{"compound": "Mg3PdCu8", "space_group": "P-4m2", "system": "neutral Cu vacancy (V_{Cu}) (6-fold site), 24-atom supercell", "method": "GGA-PBEsol", "remark": "doubtful: the result may have an error that comes from the set-up or the analysis", "mean outward shift of the defect site's first shell of neighbours [Å]": -0.058}